First-principles data

HISS gives a C dangling bond (backed by three Si) with added S near the interface of SiO2 on the polar faces of 4H-SiC (1.0 Å into the 4H-SiC from interface 2, the C face, (000-1), of 4H-SiC against SiO2) (remark: one site in one model; a lower structure may be missing; the same calculation in HSE06 missed its lab check) an ε(+1/0) − E_VBM, 4H-SiC of 0.75 eV and an ε(0/-1) − E_VBM, 4H-SiC of 2.01 eV.